Mo thermal ALD on Mo(321) with Mo(N(CH3)2)4 as the precursor and H2 as the co-reactant, doses: 10 Pa for 2 s then 100 Pa for 10 s, with 5 s purges
functional: a mean-field microkinetic model on rev-vdW-DF2 (worse than guessing on published processes)
remark: this model missed its lab check; every site acts as a step edge in the model; the model has no sink for the precursor's carbon, so any that stays limits growth; saturation is unsure, as dense layers rebuild the surface; no growth of Mo, with solid C favoured; that may be false, as this functional puts deposition too far uphill
net growth per cycle (GPC) of Mo at 100 °C: 0.00 atoms/nm²
net growth per cycle (GPC) of Mo at 200 °C: 0.00 atoms/nm²